DFT results

ωB97M-V with measured sublimation enthalpies predicts that the reaction Ru(CH3)Cp(CO)2(g) + 5 NH3(g) → Ru(s) + 5 HCN(g) + 2 CO(g) + 7 H2(g) + CH4(g) (remark: this method missed its lab check) has an enthalpy change of the reaction at 298 K of 8.42 eV.
ωB97M-V with measured sublimation enthalpies gives the net ALD reaction MoF₅(g) + 5/3 NH₃(g) → Mo(s) + 5 HF(g) + 5/6 N₂(g) (remark: this method missed its lab check) an enthalpy change of the reaction at 298 K of 0.35 eV.
CCSD(T) with measured sublimation enthalpies predicts that the reaction Ir(CH2CHCHCH2)Cp(g) + 47/2 O3(g) → Ir(s) + 9 CO2(g) + 47/2 O2(g) + 11/2 H2O(g) has an enthalpy change of the reaction at 298 K of -88.29 eV.
ωB97M-V with measured sublimation enthalpies gives the reaction Rh(CH2CHCH2)3(g) + 3/4 CH3OH(g) → Rh(s) + 3 CH3CHCH2(g) + 3/4 CO(g) (remark: this method missed its lab check) an enthalpy change of the reaction at 298 K of -1.78 eV.
ωB97M-V with measured sublimation enthalpies and rev-vdW-DF2's formation energy of the solid gives the reaction 5/2 [AlCl3]2(g) + TiF4(g) + 7/2 H2(g) → TiAl(s) + 4 AlCl2F(g) + 7 HCl(g) (remark: this method missed its lab check) an enthalpy change of the reaction at 298 K of 9.59 eV.
CCSD(T) with measured sublimation enthalpies and rev-vdW-DF2's formation energy of the solid predicts that the reaction 2 Ru(chd)(CO)3(g) + 3/2 Si2H6(g) → Ru2Si3(s) + 2 C6H6(g) + 6 CO(g) + 13/2 H2(g) (chd: 1,3-cyclohexadiene) has an enthalpy change of the reaction at 298 K of -0.95 eV.
CCSD(T) with measured sublimation enthalpies and rev-vdW-DF2's formation energy of the solid predicts that the reaction Ni(CH2CHCH2)Cp(g) + AlI3(g) → NiAl(s) + 8/5 CpH(g) + 13/10 I2(g) + 2/5 HI(g) has an enthalpy change of the reaction at 298 K of 1.96 eV.
ωB97M(2) with measured sublimation enthalpies and rev-vdW-DF2's formation energy of the solid predicts that the reaction 3 Al(CH3CH(CH2)CH3)3(g) + Ti(N(CH3)2)4(g) → Al3Ti(s) + 9 CH3C(CH2)CH3(g) + 4 CH3NCH2(g) + 13/2 H2(g) (remark: the same calculation in ωB97M-V missed its lab check) has an enthalpy change of the reaction at 298 K of 10.35 eV.
ωB97M(2) with measured sublimation enthalpies and rev-vdW-DF2's formation energy of the solid gives the reaction MoCl5(g) + Si2Cl6(g) + 11/2 H2(g) → MoSi2(s) + 11 HCl(g) (remark: the same calculation in ωB97M-V missed its lab check) an enthalpy change of the reaction at 298 K of 2.11 eV.
CCSD(T) with measured sublimation enthalpies and rev-vdW-DF2's formation energy of the solid predicts that the reaction Ni(PF3)4(g) + Si2Cl6(g) + 3 H2(g) → NiSi2(s) + 4 PF3(g) + 6 HCl(g) has an enthalpy change of the reaction at 298 K of 4.85 eV.
ωB97M-V with measured sublimation enthalpies and rev-vdW-DF2's formation energy of the solid predicts that the reaction 2 TaI5(g) + 11 Al(CH3)3(g) → Ta2Al(s) + 10 Al(CH3)2I(g) + 13 CH3(g) (remark: this method missed its lab check) has an enthalpy change of the reaction at 298 K of 15.89 eV.
ωB97M(2) with measured sublimation enthalpies and rev-vdW-DF2's formation energy of the solid predicts that the reaction 2 Al(C2H5)3(g) + 1/2 [Cu(Me-amd)]2(g) → CuAl2(s) + CH3CHNCH3(g) + 6 C2H4(g) + HCN(g) + 7/2 H2(g) (Me-amd: N,N'-dimethylacetamidinate) (remark: the same calculation in ωB97M-V missed its lab check) has an enthalpy change of the reaction at 298 K of 5.86 eV.
ωB97M(2) with measured sublimation enthalpies and rev-vdW-DF2's formation energy of the solid predicts that the reaction RuH2(PF3)4(g) + 1/2 [Al(N(CH3)2)3]2(g) → RuAl(s) + 3/2 HN(CH3)2(g) + 4 PF3(g) + 3/2 CH3NCH2(g) + H2(g) (remark: the same calculation in ωB97M-V missed its lab check) has an enthalpy change of the reaction at 298 K of 4.95 eV.
CCSD(T) with measured sublimation enthalpies and rev-vdW-DF2's formation energy of the solid predicts that the reaction Nb(CH3O)5(g) + 2 SiCl4(g) → NbSi2(s) + 5 CO(g) + 7/2 H2(g) + 8 HCl(g) has an enthalpy change of the reaction at 298 K of 11.64 eV.
ωB97M(2) with measured sublimation enthalpies and rev-vdW-DF2's formation energy of the solid gives the reaction Ni(acac)2(g) + 5 AlH(CH3)2(g) → NiAl3(s) + 2 AlH2(acac)(g) + 2/7 CH2CCHCCH(g) + 29/14 H2(g) + 60/7 CH3(g) (acac: acetylacetonate) (remark: the same calculation in ωB97M-V missed its lab check) an enthalpy change of the reaction at 298 K of 10.56 eV.
CCSD(T) with measured sublimation enthalpies and rev-vdW-DF2's formation energy of the solid gives the net deposition reaction Ta(CH₃O)₅ (g) + 3 Al(CH₃)₃ (g) -> Al₃Ta (s) + 5 CO (g) + 3 H₂ (g) + 9 CH₄ (g) an enthalpy change of the reaction at 298 K of 2.23 eV.